Simulation summary

## the bcc Mo(110) / Al-terminated θ-CuAl2(110) junction, listed from the bottom up, matched at 11:4 surface cells, strained by up to 2.6%, each crystal's close-packed rows turned from the last one's by 13°
LAK + Landauer transport results
remark: the same calculation in r2SCAN missed its lab check on sharp joins of pure metals; an idealized interface; may not be converged; a lower structure may exist
areal resistance: 2.31 fΩ m²
mean electron reflectance for upward incidence from the lower Mo: 72.6 %
mean backscattering probability for electrons from the upper CuAl2: 65.2 %
area-normalised Landauer conductance, G/A: 0.2981 ×10¹⁵ S/m²